compound, space group, case, functional, result
ordered In0.75Al0.25Bi, P-43m, -, PBEsol, magnetization M 0.0 μ_B/atom
W6B, Amm2, -, r2SCAN, V/N 15 Å³/atom
SbAsTe3, C2/m, start: r²SCAN, GW (G0W0 from r2SCAN), calculated bandgap 0.8 eV
Ti4MnGaAl2, P4/mmm, -, r2SCAN, bulk modulus 110 GPa